{"compound": "Mo2W2S7Te", "space_group": "P3m1", "method": "r2SCAN+D3(BJ)", "volume [Å³ per atom]": 18.7}
{"compound": "copper aluminum diselenide", "space_group": "Pmn2_1, No. 31", "method": "PET-OMAD-S (machine-learned potential)", "energy relative to the I-42d order [meV/atom]": 69.40}